Computed values

crystal; space group; system; theory; remark; result
lone Cu ad-atom on Al(100); -; -; PBEsol; the same calculation in r2SCAN+rVV10 missed its lab check on metal adatoms; adsorption energy from the free atom (negative if bound) -4.006 eV
the gas-phase reaction HfI(OMe)3 → HfI(OMe)2 + OMe; -; -; a collision-limit estimate on ωB97M-V//PBE0-D3(BJ); not checked against measurements; "log10 of an upper bound on the high-pressure rate constant in s⁻¹ (200 °C) -35.0; log10 of an upper bound on the high-pressure rate constant in s⁻¹ (300 °C) -25.4; log10 of an upper bound on the high-pressure rate constant in s⁻¹ (400 °C) -18.7"
gaseous CrO2(OtBu)2; -; -; PBE0-D3(BJ); -; "dipole moment 3.49 D; HOMO energy -8.16 eV; calculated HOMO-LUMO gap 5.21 eV; zero-point energy 682.1 kJ/mol; standard entropy at 298 K 528 J/(mol K); harmonic wavenumber of the strongest infrared band 969 cm-1"
orthorhombic (Pca2_1) Hf0.5Zr0.5O2(001) ferroelectric capacitor with Ti-terminated TiN(111) electrodes at zero bias; -; 8 cation planes thick, ordered alloy, rock-salt TiN strained to fit the film, abrupt single-domain model, polarization counted from cubic fluorite, with 1 O removed for each outermost cation at its top interface; PBEsol on r2SCAN+rVV10 geometries; "not checked against measurements; an energy is sensitive to spin"; energy difference between the polarities (polarized up minus down) 0.03 J/m²
gaseous RuH(PF3)⁻; -; triplet, anion of: hydrido(trifluorophosphine)ruthenium; PBE0-D3(BJ)//ωB97X-D3(BJ); the singlet is spin-contaminated, so the true gap is probably about twice this; electronic energy of the singlet relative to the triplet 0.19 eV
cubic Si (silicon); #227; Si-site Au impurity at the 30-degree Shockley partial dislocation, Burgers vector 1/6⟨112⟩, line along ⟨110⟩, glide plane (111), core structure: glide set, with its core atoms paired along the line, one defect per 15.4 Å of line; r²SCAN; -; "distance from Au to its nearest atom (at the core, charge -1) 2.4 Å; Löwdin charge of Au (at the core, charge -1) 0.71 e; distance of its best site from the core's centre (charge -1) 2.0 Å; excess Voronoi volume of its best site in the clean core (charge -1) 8.2 %"
hexagonal TaB2 (tantalum diboride); #191; Al diffusion via vacancies, replacing tantalum, with a tantalum-site vacancy as its partner; optB86b-vdW on r2SCAN geometries; "not checked against measurements; activation energies built on it missed their lab check"; "migration barrier (within the (001) plane) 5.04 eV; upper bound on the migration barrier (in all three dimensions) 7.80 eV; top of the highest hop in which the guest moves (above the lowest guest-vacancy pair) 1.18 eV"
gaseous SeH(OiPr); -; name: hydrido(isopropoxo)selenium; ωB97M-V without VV10//ωB97X-D3(BJ); -; dipole moment 1.48 D
tetragonal TiAl3 (titanium trialuminide); #139; Si diffusion via vacancies, replacing aluminum, with an aluminum-site vacancy as its partner; optB86b-vdW on r2SCAN geometries; "the same calculation in r2SCAN missed its lab check; an upper bound"; activation energy of diffusion at a fixed vacancy concentration 0.77 eV
β-Si3N4; P63/m; P on N's site, in its lowest form at each charge; HSE06; not checked against measurements; "change in formation energy at a hydrostatic volume change of -1.5% (charge +2, Fermi level at the valence band top) 304 meV; change in formation energy at a hydrostatic volume change of +1.5% (charge +2, Fermi level at the valence band top) -302 meV; change in formation energy at -2% biaxial strain in the (001) plane (charge +2, Fermi level at the valence band top) 1153 meV; change in formation energy at +2% biaxial strain in the (001) plane (charge +2, Fermi level at the valence band top) -1220 meV; change in formation energy at -1% strain under uniaxial stress along [100] in the most favourable orientation (charge +2, Fermi level at the valence band top) 171 meV; change in formation energy at +1% strain under uniaxial stress along [100] in the most favourable orientation (charge +2, Fermi level at the valence band top) -173 meV"
HCN/Ni(111); -; -; r2SCAN+rVV10//rev-vdW-DF2; the same calculation in rev-vdW-DF2 missed its lab check; "adsorption energy (negative if bound) -1.92 eV; formation energy (against CH4(g), NH3(g) and H2(g)) 1.67 eV"
α-quartz silica; #154; B substitutional on Si paired with a C substitutional on O (BSi–CO), most stable geometry for each charge state; DD-r2SCAN; not checked against measurements; "lowest principal value of the elastic dipole (positive if it expands the crystal) (charge +1, Fermi level at the valence band top) -17.7 eV; middle principal value of the elastic dipole (positive if it expands the crystal) (charge +1, Fermi level at the valence band top) -1.9 eV; highest principal value of the elastic dipole (positive if it expands the crystal) (charge +1, Fermi level at the valence band top) 9.0 eV"
low-density a-InGaZnO4 model with ρ = 5.53 g·cm⁻³; -; "O atom (bonded to 3 In and 1 Zn; 3.03 Å from the defect) at an O vacancy (charge +2; the missing O was bonded to 3 In and 1 Ga; nearest metals Ga at 2.1 Å, In at 2.4 Å, In at 2.4 Å, In at 2.6 Å and In at 3.1 Å)"; r²SCAN; "not checked against measurements; a learned potential made the glass; without the cell's charged background, about 0.2 eV higher per unit of positive charge; with the core hole its sign may differ"; "initial-state O 1s binding-energy shift (relative to its element's mean in the defect-free film) 0.60 eV; initial-state O 1s binding-energy shift (relative to the same atom without the defect) 0.19 eV"
the reaction CH2NH* → CH2N* + H* on Mo(111); -; -; optB88-vdW//rev-vdW-DF2; the same calculation in rev-vdW-DF2 missed its lab check; "activation barrier from the adsorbed reactant 1.13 eV; energy of the transition state relative to the gas-phase reactant -1.21 eV"
ZrO2 (Pca2₁) doped with Ge at 6.25% of the cation sublattice; -; (001) thin film under -3% epitaxial strain, equal biaxial, one Zr30Ge2O64 SQS supercell, single-domain, Cartesian 1 along the longest lattice vector of the polar cell, 3 along +P with fluorite as the zero of polarization; PBEsol; not checked against measurements; piezoelectric constant d33,f of a clamped film (along its normal) -2.05 pm/V
gas-phase dissociation CrCp → Cr + Cp; -; -; ωB97M-V//ωB97X-D3(BJ); not checked against measurements; bond dissociation energy at 0 K 2.51 eV